Simulation summary

| Formula | Symmetry | Case | Functional | Remark | Result |
|---|---|---|---|---|---|
| IGZO | #160 | Ta_In, orientationally averaged, ordered configuration, 1×10²⁰ cm⁻³ defects in the +2 charge state, without scattering by free carriers | PBEsol (partly with r2SCAN force constants) + T-matrix and Boltzmann transport | the same calculation in r2SCAN missed its lab check on dopants that give free carriers; the defect's scattering is probably a little low; the real, disordered material conducts heat much less well | lattice thermal conductivity at 300 K (free paths limited by boundaries to 20 nm) 4.67 W/(m K); lattice thermal conductivity at 300 K (free paths limited by boundaries to 100 nm) 7.76 W/(m K); lattice thermal conductivity at 300 K (free paths limited by boundaries to 1000 nm) 13.0 W/(m K) |
| a-SiO2 with an OH site density of 4.1 sites/nm² | - | (cyclopentadienyl)tris(dimethylamido)hafnium adsorbed on a full inhibitor layer of trimethoxy(phenyl)silane (bound by SiPh(OMe)3 + H* → SiC8H11O2* + CH4O; 2.1 per nm²), less one molecule per cell,, 1.45 nm² periodic slab model | optB88-vdW//r2SCAN+rVV10 | not checked against measurements; one patch of a glass that a learned potential made; the reference layer relaxed to a lower form; the slab has a lower form | molecular adsorption energy (negative if bound) -1.46 eV |
| bare Mo(110) | - | N atom (in C4H12NSi; bonded to 2 C and Si, and to Mo of the surface) of reacted SiMe3(NMe2) (split into C4H12NSi (on Mo) and CH3 (on Mo)), coverage 0.89 per nm² | RPBE ΔSCF on r2SCAN+rVV10 geometries | its lab check passed, but had no case like this; other products may be lower | core-level N 1s binding energy (from the Fermi level, calibrated to one measured line) 399.15 eV |
| clean Ru(0001) | - | full inhibitor layer of dichlorodimethylsilane (bound by SiMe2Cl2 → SiC2H5Cl2* + ½ H2), 2.5 molecules per nm² in a 1.57 nm² surface cell | optB88-vdW//r2SCAN+rVV10 | r2SCAN+rVV10 missed its lab check on layers' densities and losses; a denser layer of further products may form; a molecule has in effect broken | mean reaction energy per molecule -0.69 eV; reaction energy of putting back the most weakly held molecule -0.58 eV |
| a-HfO2 with an OH site density of 6.7 sites/nm² | - | reaction O-H* + Hf(MeCp)2Me(OMe) → O-Hf(MeCp)2Me* + MeOH (Hf(MeCp)2Me(OMe) = methoxo(methyl)bis(methylcyclopentadienyl)hafnium) at a full inhibitor layer of aniline (bound by aniline + OH* → C6H6N* + H2O; 4.2 per nm²), less one molecule per cell,, 1.19 nm² periodic slab model | HSE06-D3(BJ)//r2SCAN+rVV10 | not checked against measurements; a surface atom is drawn up, over an unknown barrier; an unconfirmed saddle; one patch of a glass that a learned potential made | transition-state energy (relative to the separated reactants) 1.29 eV; activation barrier (from the adsorbed state) 2.29 eV; shift of the transition-state energy by the inhibitor (inhibited less uninhibited surface, each at its best site) 2.14 eV |
| diamond cubic Si | Fd-3m | Zn on Si's site next to a vacancy of Si, charge -1, spin 1/2, about Cs symmetry, nucleus: Si with 3 Si at 2.36 to 2.40 Å and 1 Zn at 2.72 Å, 4.13 Å from the atom with the most spin, mean of 2 alike | DD-PBE0 on HSE06 geometries | - | net spin on the atom (in its Voronoi cell) 0.043 electrons |
| clean Cu(111) | - | reaction [C5H7N2]* + Ru(tmm)(CO)3 → [C5H7N2]Ru(tmm)(CO)2* + CO (Ru(tmm)(CO)3 = tricarbonyl(trimethylenemethane)ruthenium) at a full inhibitor layer of 1,3-dimethylimidazol-2-ylidene (bound by IMe → C5H7N2* + ½ H2; 3.4 per nm²), A = 1.48 nm², P = 10 Pa | transition-state theory on optB88-vdW//r2SCAN+rVV10 | not checked against measurements; from a constrained structure, not a true saddle; with estimated vibrations | log10 of the rate constant of the reaction from the adsorbed state in s⁻¹ (250 °C) -26.0 |